compound; space group; method; remark; ratio of bulk to shear moduli (K/G); longitudinal elastic wave velocity (v_l) [km/s]; speed of sound (transverse waves) [km/s]; mean sound velocity v_m [km/s]; Debye temperature (Θ_D) [K]; minimum lattice thermal conductivity [W/m·K]
Y4RhIn3; P4/mmm; r2SCAN; metallic, and in good metals electrons carry most of the heat; 2.39; 4.03; 2.09; 2.34; 238; 0.54
Ni1 S1 Sn1; Pca21; r2SCAN; metallic, and in good metals electrons carry most of the heat; 1.68; 5.36; 3.08; 3.43; 396; 0.97
Fe2 Si1 Zr1; Fm-3m; r2SCAN; -; 1.73; 7.18; 4.10; 4.56; 580; 1.6
Ba2 F6 V1; P21/c; r2SCAN+U; -; 2.23; 3.65; 1.94; 2.16; 250; 0.63
LaPtAl5; P4/mmm; r2SCAN; metallic, and in good metals electrons carry most of the heat; 1.48; 5.52; 3.29; 3.65; 403; 0.93
C6H8MnN10O2; Aea2; r2SCAN+rVV10; -; 2.25; 5.00; 2.64; 2.95; 417; 1.3
Ag2 F8 Sr1 Zn1; P-1; r2SCAN; -; 2.29; 3.98; 2.09; 2.34; 288; 0.78
C2 Ge2 Ta3 Ti1; P3m1; r2SCAN; metallic, and in good metals electrons carry most of the heat; 2.30; 5.36; 2.81; 3.15; 389; 1.1
Ag3 S8 Sb1 Y3; R-3m; r2SCAN; metallic, and in good metals electrons carry most of the heat; 3.25; 4.25; 1.98; 2.23; 235; 0.57
Ga2 Se2 Te2 Zn1; C2; r2SCAN+rVV10; -; 1.69; 3.72; 2.14; 2.38; 236; 0.49
Y10Ga3Te3; P-62m; r2SCAN; metallic, and in good metals electrons carry most of the heat; 1.62; 4.55; 2.65; 2.94; 292; 0.61
Ba1 O8 Ti1 V2; P-3m1; r2SCAN; -; 2.11; 5.84; 3.15; 3.51; 419; 1.1
Pd6 Sr1 Zr1; P4/mmm; r2SCAN; metallic, and in good metals electrons carry most of the heat; 2.36; 4.42; 2.30; 2.57; 296; 0.75
Mn6Co5Ru; Immm; r2SCAN; metallic, and in good metals electrons carry most of the heat; 1.93; 6.33; 3.50; 3.90; 509; 1.4
vacancy-ordered double perovskite caesium zirconium chloride; -; r2SCAN+rVV10; -; 1.89; 2.77; 1.54; 1.72; 164; 0.33
Ge1 In2 Li2 Se6; Cc; r2SCAN+rVV10; -; 1.71; 3.23; 1.85; 2.06; 207; 0.44
BaCa(CO3)2; P321; r2SCAN; -; 2.34; 5.29; 2.76; 3.09; 388; 1.1
Bi4 Pd1; P4/nbm; r2SCAN+rVV10; metallic, and in good metals electrons carry most of the heat; 4.81; 2.70; 1.09; 1.24; 121; 0.30
HoWC2; Pnma; r2SCAN; metallic, and in good metals electrons carry most of the heat; 1.76; 5.69; 3.23; 3.60; 457; 1.2
La5Al2Sn5; C2/m; r2SCAN; metallic, and in good metals electrons carry most of the heat; 1.90; 3.92; 2.18; 2.43; 233; 0.48
Cu1 Mg1 Zn11; C2/m; r2SCAN; metallic, and in good metals electrons carry most of the heat; 5.08; 3.99; 1.57; 1.78; 217; 0.66
Co5 Si3 Zr1; P63/m; r2SCAN; metallic, and in good metals electrons carry most of the heat; 2.01; 6.98; 3.82; 4.26; 553; 1.5
Au2 Ga4 Sr3; C2/m; r2SCAN; metallic, and in good metals electrons carry most of the heat; 2.27; 3.02; 1.59; 1.78; 180; 0.40
Ag1 C2 O6 Tl1; R-3; r2SCAN; -; 3.74; 4.20; 1.86; 2.10; 271; 0.83